tetragonal MgZnO2 [P-4m2] was studied in r2SCAN+rVV10, where its formation energy equals -2.26 eV/atom.